wurtzite gallium mononitride, vacancy-Si pair (V_Ga–Si_Ga), charge 0, spin 1, about C1 symmetry, nucleus: Ga with 4 N at 1.91 to 1.99 Å, 5.15 Å from the atom with the most spin
functional: r2SCAN on HSE06 geometries
remark: the ground state is unsure; the isotropic part lacks core polarization; in a test radical the isotropic part was over 25% off the all-electron value
isotropic ⁶⁹Ga hyperfine coupling a: -54.8 MHz
axial ⁶⁹Ga hyperfine coupling b (A∥ = a + 2b): 0.52 MHz